First-principles data

Within r²SCAN, Sn3GeSi2N8 [Pm] is found to have a volume per atom of 13.5 Å³ per atom.
Within MACE-MPA-0+D3(BJ) (machine-learned potential), MgCdZn3Te5 [R3m] is found to have a bulk modulus B0 of 47 GPa.